At the r²SCAN level, BaSm2PtO5 [P4/mbm, no. 127] shows a highest polar longitudinal optical phonon frequency of 702 cm^-1.

According to r²SCAN, NZP-type BaZr4(PO4)6 has a highest polar longitudinal optical phonon frequency of 1236 cm^-1.

At the r²SCAN level, MgZn4S5 [P3m1] shows a highest polar longitudinal optical phonon frequency of 421 cm^-1.

At the r²SCAN level, YAuO2 [R-3m, no. 166] shows a highest polar longitudinal optical phonon frequency of 673 cm^-1.

According to r2SCAN and r2SCAN+rVV10, Ga4Se3S [P63mc, no. 186] has a highest polar longitudinal optical phonon frequency of 334 cm^-1.

According to r²SCAN, Ba2CaSi4B2O14 [I-42m] has a highest polar longitudinal optical phonon frequency of 1176 cm^-1.

According to r²SCAN, CaAu2O4 [I41/a, no. 88] has a highest polar longitudinal optical phonon frequency of 675 cm^-1.

At the r2SCAN+U and HSE06 level, CrVO4-type TiPO4 [Cmcm, no. 63] shows a highest polar longitudinal optical phonon frequency of 1205 cm^-1.

At the r²SCAN level, CaBi2TiO6 [R3] shows a highest polar longitudinal optical phonon frequency of 679 cm^-1.

At the r²SCAN level, CaSeO4 [I41/a, no. 88] shows a highest polar longitudinal optical phonon frequency of 930 cm^-1.

According to r²SCAN, Na3Sc(BO3)2 [P21/c] has a highest polar longitudinal optical phonon frequency of 1405 cm^-1.

At the r²SCAN level, CaSbF5 [Cc] shows a highest polar longitudinal optical phonon frequency of 557 cm^-1.

At the r²SCAN level, KCd(CO3)F [P-6c2, no. 188] shows a highest polar longitudinal optical phonon frequency of 1526 cm^-1.

According to r²SCAN, perovskite DyGaO3 has a highest polar longitudinal optical phonon frequency of 657 cm^-1.

At the r2SCAN and r2SCAN+rVV10 level, SrLaAgTe2Se [Cmcm, no. 63] shows a highest polar longitudinal optical phonon frequency of 177 cm^-1.

At the r²SCAN level, Rb2ThF6 [P-62m, no. 189] shows a highest polar longitudinal optical phonon frequency of 428 cm^-1.